Calculated properties

Task: estimate the r2SCAN meta-GGA result for the (001) face of chromous fluoride (CrF2) (P2_1/c) (4.7 Å thin film).
Answer: net spin moment 1.33 μB per atom

Task: estimate the DFT (PBEsol) result for the (100) Fe5 Ni2 surface (C2/m) (4.1 Å thin film).
Answer: net spin moment 2.12 μB per atom

Task: estimate the RPBE result for AlB2-type chromium diboride (P6/mmm).
Answer: net spin moment 0.34 μB per atom

Q: What does DFT (PBE) give for Co1 Cu1 Mn1 Ni1 (P4mm)?
A: The net spin moment is 0.94 μB per atom.